DFT results

ωB97M-V/SMD//B3LYP-D4 predicts that the second transition state in the aqueous cleavage of the Ta-O bond of TaO(OH)2-OTaO(OH)2 (a cluster model of Ta2O5) by oxalic acid (3 further explicit waters, etchant at 1 mol/L, a path on which the metal first binds the new group; at this point: Ta-O forms) has a Ta–O(leaving group) Wiberg bond index of 1.02, a partial charge on the central Ta from IAO population analysis of 1.99 e, an IAO charge q(O) of the leaving atom of -0.74 e and a Wiberg bond order of the Ta–O bond being formed of 0.05.
ωB97M-V/SMD//B3LYP-D4 predicts that the first intermediate in the aqueous cleavage of the Ta-O bond of TaO(OH)2-OTaO(OH)2 (a cluster model of Ta2O5) by HO2⁻ (keeping its O-O bond) (3 further explicit waters, etchant at 1 mol/L, a path on which the metal first binds the new group; at this point: with the bond whole and a new group other than water on the metal) has a Ta–O(leaving group) Wiberg bond index of 0.69.
ωB97M-V/SMD//B3LYP-D4 gives the second saddle point on the path by which F⁻ cleaves the Ta–O bond of the Ta2O5 model compound TaO(OH)2-OTaO(OH)2 in water (2 further explicit waters, etchant at 1 mol/L, a path on which the metal first binds the new group; at this point: Ta-O breaks) a Ta–O(leaving group) Wiberg bond index of 0.06, a partial charge on the central Ta from IAO population analysis of 1.97 e and an IAO charge q(O) of the leaving atom of -0.81 e.
ωB97M-V/SMD//B3LYP-D4 gives the second intermediate (Int2) for HF2⁻ attack on TaO(OH)2-OTaO(OH)2 (a cluster representing Ta2O5) leading to Ta–O bond rupture in water (no further explicit waters, etchant at 1 mol/L, a path on which the metal first binds the new group; at this point: with the bond whole and a new group other than water on the metal) a Ta–O(leaving group) Wiberg bond index of 0.65, a partial charge on the central Ta from IAO population analysis of 1.95 e and an IAO charge q(O) of the leaving atom of -0.84 e.